First-principles data

Task: estimate the r²SCAN result for orthorhombic lanthanum nickel rhodium germanide (La<sub>3</sub>Ni<sub>2</sub>Rh<sub>2</sub>Ge<sub>4</sub>) in Immm.
Answer: mean Bader charge (La) 1.56 e, mean Bader charge (Ni) -0.32 e, mean Bader charge (Rh) -1.02 e and mean Bader charge (Ge) -0.50 e

Task: estimate the r²SCAN+U result for tetragonal CoBa<sub>2</sub>Si<sub>2</sub>O<sub>7</sub> in P-42<sub>1</sub>m.
Answer: mean Bader charge (Ba) 1.64 e, mean Bader charge (Co) 1.39 e, mean Bader charge (Si) 3.30 e and mean Bader charge (O) -1.61 e

Q: What does r²SCAN give for ScMgZn in P63/mmc?
A: The mean Bader charge (Sc) is 1.34 e, the mean Bader charge (Mg) is 1.36 e and the mean Bader charge (Zn) is -2.70 e.

Q: What does r²SCAN+rVV10 give for orthorhombic rubidium gadolinium manganese sulfide (RbGdMnS<sub>3</sub>) in Cmcm?
A: The mean Bader charge (Rb) is 0.83 e, the mean Bader charge (Gd) is 1.91 e, the mean Bader charge (Mn) is 1.12 e and the mean Bader charge (S) is -1.29 e.

Q: What does r²SCAN give for tetragonal tungsten ruthenium phosphide (WRu<sub>2</sub>P) in P4/mmm?
A: The mean Bader charge (W) is 0.60 e, the mean Bader charge (Ru) is -0.26 e and the mean Bader charge (P) is -0.08 e.

Task: estimate the r²SCAN result for hexagonal calcium hafnium nitride (CaHf<sub>2</sub>N<sub>3</sub>) in P6<sub>3</sub>/mmc.
Answer: mean Bader charge (Ca) 1.39 e, mean Bader charge (Hf) 2.21 e and mean Bader charge (N) -1.94 e

Task: estimate the r²SCAN result for monoclinic CaNaPS<sub>4</sub> in P2<sub>1</sub>/m.
Answer: mean Bader charge (Na) 0.89 e, mean Bader charge (Ca) 1.55 e, mean Bader charge (P) 1.63 e and mean Bader charge (S) -1.02 e

Task: estimate the r²SCAN result for LaNbIr2Al in I-4m2.
Answer: mean Bader charge (La) 1.56 e, mean Bader charge (Nb) 1.15 e, mean Bader charge (Ir) -2.26 e and mean Bader charge (Al) 1.81 e

Q: What does r²SCAN give for tetragonal intermetallic Zr<sub>5</sub>NbRu<sub>4</sub> in P4/mmm?
A: The mean Bader charge (Zr) is 1.40 e, the mean Bader charge (Nb) is -0.67 e and the mean Bader charge (Ru) is -1.58 e.

Task: estimate the r²SCAN result for Pd2InGa in P21.
Answer: mean Bader charge (Pd) -0.55 e, mean Bader charge (In) 0.63 e and mean Bader charge (Ga) 0.47 e

Task: estimate the r²SCAN result for orthorhombic YPS in Pnma.
Answer: mean Bader charge (Y) 1.92 e, mean Bader charge (P) -0.63 e and mean Bader charge (S) -1.30 e

Q: What does r²SCAN give for tetragonal strontium gold germanide (SrAuGe<sub>3</sub>) in I4mm?
A: The mean Bader charge (Sr) is 1.45 e, the mean Bader charge (Au) is -0.96 e and the mean Bader charge (Ge) is -0.16 e.

Q: What does r²SCAN give for monoclinic K<sub>3</sub>CsSb<sub>2</sub>O<sub>5</sub> in Cm?
A: The mean Bader charge (Cs) is 0.81 e, the mean Bader charge (K) is 0.85 e, the mean Bader charge (Sb) is 1.68 e and the mean Bader charge (O) is -1.34 e.

Task: estimate the r²SCAN result for tetragonal intermetallic Th<sub>2</sub>Zn in I4/mcm.
Answer: mean Bader charge (Th) 0.48 e and mean Bader charge (Zn) -0.96 e

Q: What does r²SCAN give for hexagonal intermetallic SrPd<sub>3</sub>AgIn in P-6m2?
A: The mean Bader charge (Sr) is 1.43 e, the mean Bader charge (Pd) is -0.54 e, the mean Bader charge (Ag) is -0.21 e and the mean Bader charge (In) is 0.41 e.

Task: estimate the r²SCAN result for Ag5AuZn6 in Immm.
Answer: mean Bader charge (Ag) -0.27 e, mean Bader charge (Au) -0.82 e and mean Bader charge (Zn) 0.36 e

Q: What does r²SCAN give for monoclinic Mn<sub>17</sub>Si<sub>2</sub>C<sub>4</sub> in P2<sub>1</sub>/m?
A: The mean Bader charge (Mn) is 0.44 e, the mean Bader charge (Si) is -0.73 e and the mean Bader charge (C) is -1.51 e.

Q: What does r²SCAN give for orthorhombic lutetium nickel hydride (LuNiH<sub>4</sub>) in Cmcm?
A: The mean Bader charge (Lu) is 1.87 e, the mean Bader charge (Ni) is 0.04 e and the mean Bader charge (H) is -0.48 e.

Q: What does r²SCAN+rVV10 give for C8H8CuN4NaO2Se4 in P21/c?
A: The mean Bader charge (Na) is 0.90 e, the mean Bader charge (Cu) is 0.51 e, the mean Bader charge (C) is 0.47 e, the mean Bader charge (O) is -1.25 e, the mean Bader charge (N) is -1.30 e and the mean Bader charge (H) is 0.34 e.

Q: What does r²SCAN give for Ag2Zn3F8 in C2/m?
A: The mean Bader charge (Ag) is 0.79 e, the mean Bader charge (Zn) is 1.50 e and the mean Bader charge (F) is -0.76 e.

Q: What does r²SCAN give for Y3Pt2Al3 in Pnma?
A: The mean Bader charge (Y) is 1.63 e, the mean Bader charge (Pt) is -3.47 e and the mean Bader charge (Al) is 0.69 e.

Q: What does r²SCAN give for tetragonal lanthanum iridium palladium carbide (La<sub>2</sub>IrPdC) in P4/mmm?
A: The mean Bader charge (La) is 1.60 e, the mean Bader charge (Ir) is -0.66 e, the mean Bader charge (Pd) is -1.22 e and the mean Bader charge (C) is -1.32 e.

Task: estimate the r²SCAN result for YbBCO (Cu<sub>3</sub>YbBa<sub>2</sub>O<sub>7</sub>).
Answer: mean Bader charge (Ba) 1.55 e, mean Bader charge (Yb) 2.14 e, mean Bader charge (Cu) 1.12 e and mean Bader charge (O) -1.23 e

Task: estimate the r²SCAN result for monoclinic intermetallic Co<sub>2</sub>Pt in C2/m.
Answer: mean Bader charge (Co) 0.39 e and mean Bader charge (Pt) -0.78 e

Q: What does r²SCAN give for tetragonal ordered Cd<sub>0.5</sub>Zn<sub>0.5</sub>SiAs<sub>2</sub> in I-4?
A: The mean Bader charge (Cd) is 0.55 e, the mean Bader charge (Zn) is 0.62 e, the mean Bader charge (Si) is 1.32 e and the mean Bader charge (As) is -0.95 e.

Task: estimate the r²SCAN result for cubic strontium palladium silicide (SrPd<sub>4</sub>Si<sub>12</sub>) in Im-3.
Answer: mean Bader charge (Sr) 1.39 e, mean Bader charge (Pd) -1.07 e and mean Bader charge (Si) 0.24 e

Q: What does r²SCAN give for Sc3Hg4Cd in R-3m?
A: The mean Bader charge (Sc) is 1.56 e, the mean Bader charge (Hg) is -1.19 e and the mean Bader charge (Cd) is 0.11 e.

Task: estimate the r²SCAN+rVV10 result for triclinic C<sub>20</sub>H<sub>18</sub>O in P-1.
Answer: mean Bader charge (C) 0.02 e, mean Bader charge (H) 0.04 e and mean Bader charge (O) -1.22 e

Q: What does r²SCAN give for TiPtAl in P-62m?
A: The mean Bader charge (Ti) is 1.52 e, the mean Bader charge (Pt) is -3.29 e and the mean Bader charge (Al) is 1.77 e.

Q: What does r²SCAN give for tetragonal yttrium manganese nickel phosphide (Y<sub>2</sub>MnNi<sub>3</sub>P<sub>4</sub>) in P-4m2?
A: The mean Bader charge (Y) is 1.77 e, the mean Bader charge (Mn) is 0.63 e, the mean Bader charge (Ni) is -0.16 e and the mean Bader charge (P) is -0.92 e.

Q: What does r²SCAN give for tetragonal intermetallic CaCo<sub>4</sub>Zn<sub>8</sub> in I4/mmm?
A: The mean Bader charge (Ca) is 1.37 e, the mean Bader charge (Co) is -0.29 e and the mean Bader charge (Zn) is -0.03 e.

Task: estimate the r²SCAN result for Zr5GeBi2 in Pbam.
Answer: mean Bader charge (Zr) 1.06 e, mean Bader charge (Ge) -1.90 e and mean Bader charge (Bi) -1.69 e